Simulation summary

## one added water molecule (whole or as two hydroxyls) in amorphous InGaZnO4 of low density (5.53 g/cm³), at a site beside a void where it rests at charge 0 as two hydroxyls, with O bonded to In at 2.11 Å, In at 2.16 Å, and O bonded to Ga at 1.89 Å, Zn at 2.02 Å
DD-PBE0 results
remark: a learned potential made the glass; not checked against measurements, and a related check on crystals missed; one site in one model
ΔE(molecule → 2 OH): -0.85 eV

## Si substituting for Al at the Σ3 (112)[11̄0] symmetric tilt grain boundary in IrAl with the CsCl structure, substituting on the most open Al site, one solute atom per 0.88 nm²
DFT (r2SCAN) results
remark: not checked against measurements
solute segregation energy, referenced to a substitutional site in bulk IrAl (negative values favour segregation): -0.17 eV

## zinc blende Al0.75Sc0.25N with Mg on 6.25% of the cation sites and compensating vacancies on 2.08% of the N sites, stress-free, one quasi-random Al33Sc12Mg3N47 cell
r²SCAN+rVV10 results
Al effective coordination number: 4.0
average bond distance of Al to its bonded neighbors: 1.908 Å
Sc effective coordination number: 3.8
average bond distance of Sc to its bonded neighbors: 2.058 Å
Mg effective coordination number: 3.3
average bond distance of Mg to its bonded neighbors: 2.006 Å

## hydroxylated monoclinic HfO2(-111), with 2.3 terminal OH and 2.3 bridging OH per nm², N atom (in C7H11HfN; bonded to 2 C and Hf, and to Hf of the surface) of the adsorbed product of the step O-H* + O-Hf(C5H5)(NMe2)2* → (O)2Hf(C5H5)(NMe2)* + HNMe2 (earlier: HfCp(NMe2)3 binds at O-H and loses NMe2 as HNMe2), coverage 0.76 per nm²
r²SCAN ΔSCF on r²SCAN+rVV10 geometries results
remark: not checked against measurements; the product may have lower forms
BE(N 1s) − BE(N 1s of N bound to 2 C and one Hf in gas-phase HfCp(NMe2)3): 0.10 eV
N 1s BE shift (initial-state only, vs. N bound to 2 C and Hf in CpHf(NMe2)3 gas): 1.10 eV
electronic relaxation component of the N 1s core-electron binding energy (CEBE) shift from N coordinated by 2 C and one Hf in gas-phase (C5H5)Hf[N(CH3)2]3: -1.00 eV

## wurtzite-type AlN with gadolinium substituted on 25% of the cation sites, stress-free, one quasi-random Al36Gd12N48 cell
hybrid DFT (HSE06) results
√(C33^D/ρ): 7.65 km/s

## Sr-substituted rocksalt MgO (1 Sr_Mg per 16-f.u. cell), stress-free, space group Im-3m, pseudocubic axes a ≤ b ≤ c, single domain at 0 K and fixed strain
DFT (LDA) results
remark: not checked against measurements; r2SCAN+rVV10 misses the rise in permittivity seen in real (Be,Mg)O films
effective dielectric constant along the c axis over a ±1 MV/cm field range: 12.1
field-induced polarization at 1 MV/cm along the c axis: 0.98 μC/cm²
stored energy density U under an electric field of 1 MV/cm along c: 0.49 J/cm³

## a-SiO₂ with an OH site density of 4.1 sites/nm², reaction O-H* + TiI4 → O-TiI3* + HI, 1.45 nm² cell, gas at 10 Pa
transition-state theory on r²SCAN+rVV10 results
remark: this method missed its lab check on sticking probabilities; a lower path may exist; one patch of a glass that a learned potential made; the slab has a lower form
log10(r_net / s⁻¹) per site at 150 °C, competing reactions neglected: 2.3
log10(r_net / s⁻¹) per site at 250 °C, competing reactions neglected: 1.4
log10(r_net / s⁻¹) per site at 350 °C, competing reactions neglected: 0.8
log10(r_net / s⁻¹) per site at 450 °C, competing reactions neglected: 0.5

## *CH₃CH₂CH₂CH₃ → *CH₃CH₂CH₂CH₂ + *H over Ir(211)
r²SCAN+rVV10//rev-vdW-DF2 results
remark: not checked against measurements
reaction energy for separately adsorbed reactants and products: -0.85 eV

## single arsenic adatom on a bare InAs(110) surface
r²SCAN+rVV10 results
remark: not checked against measurements
Ead, free-atom reference (negative for exothermic adsorption): -1.947 eV

## C on Si's site near the interface of nitrided SiO2 on 4H-SiC(11-20), 6.8 Å into the 4H-SiC from interface 2, at a site bonded to 4 C
TASK results
remark: one site in one model; shallow levels aren't counted
charge state of lowest formation energy for EF from Ev to Ec of 4H-SiC: 0.00 e

## NiAl (Pm-3m), Cl migration by the interstitial mechanism, at the highest saddle for diffusion in three dimensions, Cl next to 2 Ni and 3 Al
DFT (r2SCAN) results
closest Cl-Ni contact: 2.05 Å
closest Cl-Al contact: 2.10 Å
shortest distance from Cl to any Al site of the undistorted host lattice: 1.47 Å
Cl hop length: 1.08 Å

## bare (110) face of tungsten, MoO2Cl2 adsorbed on a full inhibitor layer of butanethiol (bound by BuSH → C4H9* + S* + ½ H2; 2.7 per nm²), less one molecule per cell,, 1.48 nm² cell, gas at 10 Pa
transition-state theory on optB88-vdW//r²SCAN+rVV10 results
remark: not checked against measurements; with estimated vibrations
log10 θeq of the intact molecule at 400 °C, neglecting reactions: 0.0

## the gas-phase dissociative ionization e⁻ + Ge(iPr)Cl3 → Ge(iPr)Cl2⁺ + Cl + 2 e⁻
B2GP-PLYP-D3(BJ)//ωB97X-D3(BJ) results
remark: not checked against measurements
thermochemical onset at 0 K: 11.41 eV

## NH₃* + Cl* → NH₂* + HCl* on Al-terminated RuAl(100)
harmonic transition-state theory on RPBE//rev-vdW-DF2 results
remark: a lower minimum lies just before the saddle
log₁₀(k1/s⁻¹), forward step, per site with θ = 1 for each adsorbed reactant, T = 200 °C: -4.2
log₁₀(k1/s⁻¹), forward step, per site with θ = 1 for each adsorbed reactant, T = 300 °C: -1.3
log₁₀(k1/s⁻¹), forward step, per site with θ = 1 for each adsorbed reactant, T = 400 °C: 0.7

## WC (No. 187), unsupported (112̄0) film with a thickness of 1.75 nm, made, 12 atomic layers
RPBE on rescaled r²SCAN geometries results
remark: functionals differ widely on its moments; another spin state competes
Fermi-level DOS per atom: 0.258 states/(eV atom)

## pristine anatase TiO₂(101), ordered monolayer of the carboxylic acid C13H10O2 (R-COOH → RCOO* + H*, R = biphenyl-4-yl, H* on a surface anion), 5.17 molecules per nm², 2 per cell
optB88-vdW on rev-vdW-DF2 geometries results
remark: this kind of calculation missed its lab check; such changes were mostly too negative; protons moved, so the layer isn't quite the equation's product
vacuum level shift ΔE_vac on coating, excluding band bending: -2.21 eV